Simulation summary

At the rev-vdW-DF2 level, B/Rh(211) (stepped surface) (1.4 B atoms/nm², most stable site) (remark: this method missed its lab check on pure metals) shows a B adsorbate formation energy relative to BH₃(g) less 3/2 H₂(g) (negative means exothermic) of -2.12 eV.